Simulation summary

Crystal & System & Method & Remark & Result \\
\hline
Re at the Σ11 (113)[1-10] symmetric tilt grain boundary in bcc Mo & one solute atom per 0.99 nm² & DFT (r2SCAN) & only its sign was checked against measurements & free-surface minus interface segregation energy per solute atom (Rice-Wang, negative = embrittling), with the most stable site on either fracture surface 0.35 eV; change in ideal work of separation per area, solute in its most stable free-surface site on either side 0.06 J m-2 \\
Zr impurity in the Σ17 (410)/[001] symmetrical tilt grain boundary of fcc Cu & solute concentration at the boundary of 1 atom/0.79 nm² & RPBE & only its sign in r2SCAN was checked against measurements & free-surface minus interface segregation energy per solute atom (Rice-Wang, negative = embrittling), with the most stable site on either fracture surface 1.34 eV \\
Ti solute at the (11$\bar{2}$3)[1$\bar{1}$00] symmetrical tilt grain boundary in hcp Ru & solute concentration at the boundary of 1 atom/0.83 nm² & DFT (r2SCAN) & only its sign was checked against measurements; the host has moments that may be an artifact & free-surface minus interface segregation energy per solute atom (Rice-Wang, negative = embrittling), with the most stable site on either fracture surface 0.08 eV; change in ideal work of separation per area, solute in its most stable free-surface site on either side 0.02 J m-2 \\